According to WC, SrMgSi (F-43m) (remark: doubtful: it includes the strain energy of another functional's geometry) has an excess enthalpy over a mechanical mixture of Fm-3m Mg2Si and Fm-3m Sr2Si of -28.03 meV atom⁻¹.